Computed values

[RPBE] Ga4C (#215), P = 6 GPa: DOS near EF (about ±0.2 eV) = 0.308 states/eV per atom